{"compound": "Ti5MnFe6", "space_group": "Immm, No. 71", "method": "r²SCAN", "resistivity times mean free path along worst axis [×10⁻¹⁶ Ω m²]": 14.5, "spin polarisation of current [%]": 11}
{"compound": "YIn2", "space_group": "P6/mmm", "method": "r²SCAN", "resistivity times mean free path along worst axis [×10⁻¹⁶ Ω m²]": 19.4}
{"compound": "Sr2IrCuAl4", "space_group": "Amm2, No. 38", "method": "r²SCAN", "resistivity times mean free path along worst axis [×10⁻¹⁶ Ω m²]": 25.1}
{"compound": "YCuAl11", "space_group": "C2/m, No. 12", "method": "r²SCAN", "resistivity times mean free path along worst axis [×10⁻¹⁶ Ω m²]": 11.5}
{"compound": "FePt6Al", "space_group": "P4/mmm, No. 123", "method": "r²SCAN", "resistivity times mean free path along worst axis [×10⁻¹⁶ Ω m²]": 12.2}
{"compound": "Ca2Y3Se6", "space_group": "C2/m, No. 12", "method": "r2SCAN+rVV10", "resistivity times mean free path along worst axis [×10⁻¹⁶ Ω m²]": 45.0}
{"compound": "SrIr3Ga4", "space_group": "P4/mmm, No. 123", "method": "r²SCAN", "resistivity times mean free path along worst axis [×10⁻¹⁶ Ω m²]": 17.0}
{"compound": "Mg2RhSi2", "space_group": "P4/mbm", "method": "r²SCAN", "resistivity times mean free path along worst axis [×10⁻¹⁶ Ω m²]": 31.8}
{"compound": "SnBiAs2", "space_group": "R3m, No. 160", "method": "r2SCAN+rVV10", "resistivity times mean free path along worst axis [×10⁻¹⁶ Ω m²]": 20.0}
{"compound": "Mn5B3", "space_group": "I4/mcm, No. 140", "method": "r²SCAN", "resistivity times mean free path along worst axis [×10⁻¹⁶ Ω m²]": 21.1, "spin polarisation of current [%]": -3}
{"compound": "V2CrRh", "space_group": "P4/mmm, No. 123", "method": "r²SCAN", "resistivity times mean free path along worst axis [×10⁻¹⁶ Ω m²]": 16.2, "spin polarisation of current [%]": 42}
{"compound": "HfTi2Ru3", "space_group": "P4/mmm, No. 123", "method": "r²SCAN", "resistivity times mean free path along worst axis [×10⁻¹⁶ Ω m²]": 19.3}